Q: What does r2SCAN+rVV10 give for Hg2OS (P1)?
A: The ΔEf is -0.55 eV per atom.

Q: What does DFT-r2SCAN give for Mo2ReC3 (P-62m)?
A: The ΔEf is -0.11 eV per atom.

Task: estimate the r2SCAN+U result for trigonal lanthanum manganese rhodium oxide LaMnRhO₄ (P3, trigonal).
Answer: ΔEf -2.27 eV per atom

Task: estimate the DFT-r2SCAN result for tetragonal manganese boride Mn₃B (P4₂/n, tetragonal).
Answer: ΔEf -0.17 eV per atom

Q: What does r2SCAN+rVV10 give for orthorhombic tantalum selenide Ta₃Se₄ (Pnnm, orthorhombic)?
A: The ΔEf is -0.73 eV per atom.

Q: What does DFT-r2SCAN give for Ti8N9 (P-3m1) (no spin)?
A: The ΔEf is -1.76 eV per atom.

Q: What does r2SCAN+rVV10 give for orthorhombic CaPbSnGeTe₄ (Pmmm, orthorhombic)?
A: The ΔEf is -0.63 eV per atom.

Q: What does DFT-r2SCAN give for Y2AgGa (P21/m)?
A: The ΔEf is -0.50 eV per atom.

Q: What does r2SCAN+rVV10 give for In4Ga3P3Se6 (F222)?
A: The ΔEf is -0.55 eV per atom.

Task: estimate the DFT-r2SCAN result for hexagonal hafnium iron telluride Hf₆FeTe₂ (P6̄2m, hexagonal).
Answer: ΔEf -0.40 eV per atom

Q: What does DFT-r2SCAN give for Ta3Ni2Ga (C2/m)?
A: The ΔEf is -0.32 eV per atom.

Q: What does r2SCAN+rVV10 give for monoclinic Zr₂OSe₃ (P2₁/m, monoclinic)?
A: The ΔEf is -2.00 eV per atom.